Calculated properties

Y5Ir3 (P63/mcm), (11-22) surface; r2SCAN; surface formation energy 1.07 J/m²
La2ZnGa3 (Fmmm), (100) surface; r2SCAN; surface formation energy 1.25 J/m²
Ga1 Sc1 Tc1(011) surface (Imma, No. 74); r2SCAN; surface formation energy 1.72 J/m²
Ni2 P1 Pd1(321) surface (I-4, No. 82), nonmagnetic calculation; r2SCAN; surface formation energy 1.62 J/m²